Computed values

[r²SCAN] MgSiP2 (magnesium silicon phosphide) (R-3m): density of states within about 0.2 eV of the Fermi energy = 0.321 states/eV per atom, Fermi-surface average of v_F = 5.732 10⁵ m/s
[GGA-PBEsol] Al2AsSb (Pmn21), Si at the As position, 1 in every 8 substituted: a-axis lattice constant = 4.175 Å, b lattice parameter = 8.388 Å, cell length c = 5.923 Å, mean dopant–neighbour distance over the 4 closest atoms = 2.436 Å, volume change per atom = -0.059 %